According to r²SCAN, NbAu2 (P6/mmm) has an average net Bader charge per Nb atom of 1.21 e and an average net Bader charge per Au atom of -0.61 e.

At the r2SCAN+rVV10 level, Rb3CdBr5 (I4/mcm) shows a minimum Cd–Br interatomic distance of 2.59 Å and a minimum Rb–Br interatomic distance of 3.33 Å.

According to r²SCAN, rhombohedral Ca₄N₂ClF (R3̄m, no. 166) has a N 2p electron count per atom (filled states) of 4.9, an occupied N 2p band centre relative to the VBM of -0.44 eV, a Cl 3p electron count per atom (filled states) of 5.8, an occupied Cl 3p band centre relative to the VBM of -4.73 eV, a F 2p electron count per atom (filled states) of 5.8 and an occupied F 2p band centre relative to the VBM of -6.11 eV.

At the r²SCAN level, hexagonal Ga₃Co₂Y (P6/mmm, no. 191) shows a Ga 4p electron count per atom (filled states) of 2.4 and a barycentre of the filled part of the Ga 4p band referenced to the Fermi energy of -3.84 eV.